DFT results

Task: estimate the GGA-PBEsol result for Pt₃Ni₂Cu (space group P4/mmm, #123).
Answer: transverse speed of sound in a polycrystal 2.398 km/s and elastic Debye temperature 340.6 K

Task: estimate the LDA result for Cd₃ZnS₃Te (space group Pm, #6).
Answer: transverse speed of sound in a polycrystal 1.945 km/s and elastic Debye temperature 222.8 K

Task: estimate the Stillinger-Weber (force field) result for Cd₅STe₂Se₂ (space group P1, #1).
Answer: transverse speed of sound in a polycrystal 2.174 km/s and elastic Debye temperature 233.3 K

Q: What does PET-OMat-S (machine-learned potential) give for Fe3Mo3Ge2 (space group R32)?
A: The transverse speed of sound in a polycrystal is 2.420 km/s and the elastic Debye temperature is 341.3 K.